Cs2AgYBr6 (Fm-3m), neutral H interstitial, supercell size: 30 atoms, reference: pure elements
functional: DFT (PBEsol)
formation enthalpy: 2.27 eV

LaAlRu (Imma), neutral Al on the Ru site, (001) biaxial strain ε = +2.25% (indexed on the ordered crystal's axes), 24 atoms per cell, elemental reference states
functional: revPBE
remark: doubtful: it includes the strain energy of another functional's geometry
formation enthalpy: 0.63 eV

ScInN2 (Pmmn), neutral vacant In site, supercell size: 32 atoms, reference: pure elements
functional: DFT (r2SCAN)
formation enthalpy: 5.23 eV

In2PSb (P-4m2), neutral In on the Sb site, supercell size: 32 atoms, reference: pure elements
functional: MACE-MPA-0+D3(BJ) (machine-learned potential)
formation enthalpy: 0.97 eV

GeSb2Se4 (R3m), neutral Se on the Sb site (site 1 of 2), supercell size: 28 atoms, reference: pure elements
functional: PET-MAD-S 1.6 (machine-learned potential)
remark: doubtful: it includes the strain energy of another functional's geometry
formation enthalpy: 1.18 eV

Pb2SSe (R-3m), neutral S on the Pb site, supercell size: 28 atoms, reference: pure elements
functional: DFT (LDA)
remark: doubtful: it includes the strain energy of another functional's geometry
formation enthalpy: 2.32 eV

Co4GeSi3 (R3), neutral Si on the Ge site, supercell size: 32 atoms, reference: pure elements
functional: PBE+rVV10L
remark: doubtful: it includes the strain energy of another functional's geometry
formation enthalpy: -0.85 eV

BeSe (P63mc), neutral Be self-interstitial, 36-atom supercell at -3% equibiaxial strain parallel to (0001), Se-rich growth conditions
functional: DFT (PBEsol)
formation enthalpy: 5.79 eV

PtPdSi (I-4m2), neutral Pd vacancy, 24-atom cell, from the pure elements
functional: WC
remark: doubtful: it includes the strain energy of another functional's geometry
formation enthalpy: 1.70 eV

LiHg3 (P63/mmc), neutral Hg on the Li site, 24-atom host supercell, Hg-rich regime
functional: PET-OMat-S (machine-learned potential)
formation enthalpy: 0.40 eV

Y2PtZn (P4/mmm), neutral vacant Zn site, supercell size: 32 atoms, reference: pure elements
functional: MACE-MPA-0 (machine-learned potential)
formation enthalpy: 1.18 eV

MoWN2 (P-6m2), neutral N vacancy (next to 6 Mo), 32-atom cell, from the pure elements
functional: PET-MAD-S 1.6 (machine-learned potential)
formation enthalpy: 1.10 eV

Ni3Sn-type Mg3Cd, neutral C interstitial, 24-atom host supercell, Cd-rich regime
functional: DFT (PBE)
remark: doubtful
formation enthalpy: 1.09 eV

Ca2Ti2MnO8 (C2/m), neutral F interstitial, supercell size: 26 atoms, reference: pure elements
functional: DFT (r2SCAN)
remark: doubtful: it includes the strain energy of another functional's geometry
formation enthalpy: -0.17 eV

ZnSiO3 (Cm), neutral vacant Si site (4-fold site), supercell size: 30 atoms, reference: pure elements
functional: DFT (r2SCAN)
remark: doubtful: it includes the strain energy of another functional's geometry
formation enthalpy: 10.62 eV

CuGaW2O8 (P2), neutral O interstitial, 24-atom cell, from the pure elements
functional: DFT (PBE)
formation enthalpy: 2.33 eV